Simulation summary

Task: estimate the DFT-PBE result for LaYAl2O6 (R32).
Answer: volume 11 Å3/atom

Q: What does DFT-PBEsol give for SrCo2ZrO6 (P4/mmm) (at 6 GPa)?
A: The a-axis lattice constant is 3.617 Å, the unit-cell parameter c is 7.460 Å, the density is 6.681 g cm⁻³, the average nearest-neighbour interatomic distance is 1.970 Å, the shortest O–neighbor distance in the first coordination shell is 1.840 Å and the largest O–ligand distance in the first coordination shell is 1.868 Å.

Q: What does DFT-PBE give for monoclinic BaBiO3 (C2/m) (biaxially strained by +3% in the (100) plane)?
A: The largest O–ligand distance in the first coordination shell is 2.390 Å and the lattice strain perpendicular to the (100) planes is -1.834 %.

Task: estimate the DFT-PBEsol result for SrTiPt2Ga2 (Imm2) (pressurized to 1 GPa).
Answer: mean density of states in a window of roughly ±0.2 eV centred on E_F 0.668 states/eV per atom

Q: What does PET-OMat-S (machine-learned potential) give for ZrWC (P3m1)?
A: The elastic constant C44 is 73.27 GPa, the Poisson's ratio (Hill) is 0.310, the longitudinal sound velocity v_l (polycrystalline) is 5.424 km/s, the polycrystalline shear wave velocity is 2.843 km/s and the θ_D^el is 388.5 K.

Q: What does DFT-PBE give for RuIr2NbO8 (Cmm2) (+1.6% uniaxial strain parallel to [001])?
A: The mean density of states in a window of roughly ±0.4 eV centred on E_F is 0.424 states/eV per atom, the spin polarisation in the vicinity of the Fermi level is -3.18 %, the largest on-site spin moment is 0.389 μ_B, the strain energy per atom is 2.283 meV atom⁻¹ and the stress along the uniaxial loading direction (positive for tension) is 4.334 GPa.

Task: estimate the AM05 result for LiPdGa2 (P4/mmm) (P4/mmm order with 67% unlike pairs).
Answer: mean density of states in a window of roughly ±0.4 eV centred on E_F 0.335 states/eV per atom

Q: What does MEAM (force field) give for PdNi2 (Immm) (biaxially strained by -2% in the (010) plane)?
A: The strain energy per atom is 6.413 meV atom⁻¹ and the average of the two in-plane principal stresses (tension taken as positive) is -4.287 GPa.

Task: estimate the RPBE result for BiIn3O6 (R3) (biaxially strained by -2% in the (11-20) plane).
Answer: calculated direct gap E_g,dir 2.347 eV

Q: What does DFT-PBE give for NbVCN (Pmm2) (in the unit cell of TaNbCN)?
A: The average nearest-neighbour interatomic distance is 2.246 Å and the average of the 6 shortest interatomic distances from the V site is 2.239 Å.

Q: What does LDA (VWN) give for a two-dimensional (2D) nanosheet of GaSb?
A: The mean density of states in a window of roughly ±0.2 eV centred on E_F is 0.412 states/eV per atom.

Q: What does PET-OMAD-S+D3(BJ) (machine-learned potential) give for ordered HgTe0.5S0.5 (P-4m2)?
A: The volume is 29 Å3/atom.

Task: estimate the DFT-PBEsol result for ordered Hf0.5Ti0.5O2 (Pmma) (Pmma-ordered, unlike-pair fraction 0%).
Answer: volume 18 Å3/atom

Task: estimate the DFT (r2SCAN) result for 4H-ZnS (biaxially strained by +1.5% in the (0001) plane).
Answer: conduction-band effective mass 0.19 m_e
As measured, unstrained ZnS (phase not stated) has an electron mass of 0.28 m_e (300 K).

Task: estimate the PW91 result for ordered Ge0.625Si0.375 (P3m1) (+0.5% uniaxial strain parallel to [11-20]).
Answer: strain energy per atom 0.234 meV atom⁻¹ and stress along the uniaxial loading direction (positive for tension) 0.669 GPa

Task: estimate the DFT-PBEsol result for SiGe3 (P3m1).
Answer: a-axis lattice constant 3.947 Å, unit-cell parameter c 19.55 Å, density 4.645 g cm⁻³, average nearest-neighbour interatomic distance 2.417 Å, shortest Ge–neighbor distance in the first coordination shell 2.408 Å and largest Ge–ligand distance in the first coordination shell 2.467 Å